DFT results

ZnAl2Se4 [I4_1/a, No. 88] / r²SCAN / bulk modulus K: 16 GPa [measured: ZnAl2Se4 (defect chalcopyrite, I-4): bulk modulus = 43.7 GPa (second-order Birch-Murnaghan fit, high-pressure X-ray diffraction)]
Ti4MnAl3 [P4/mmm], (201) surface / r²SCAN / surface energy σ: 1.73 J/m2